Simulation summary

CaCo$_2$O$_4$ (Fd$\bar{3}$m) by DFT-PBEsol -> ΔE$_f$ -1.7 eV atom⁻¹